Simulation summary

Compound  Space group  Theory  Remark  Excess enthalpy over a mechanical mixture of I-4m2 HfZrGe2O8 and I-4m2 HfZrSi2O8 [meV per atom]
HfZrSiGeO8  I-4m2  LDA  doubtful: it includes the strain energy of another functional's geometry  8.687